Computed values

Q: What does r²SCAN give for a V_As carrying 2 extra F atoms near the Al₂O₃ interface with cation-terminated In₀.₅Ga₀.₅As(001) (2.0 Å deep in In₀.₅Ga₀.₅As, from interface 1 at its cation-terminated top (001) face bordering Al₂O₃) (remark: one site in one model; one charge is only metastable; the same calculation in HSE06 missed its lab check)?
A: The Fermi level position above the In₀.₅Ga₀.₅As VBM where the stable charge state changes between +1 and 0 is 0.89 eV and the Fermi level position above the In₀.₅Ga₀.₅As VBM where the stable charge state changes between +1 and -1 is 0.53 eV.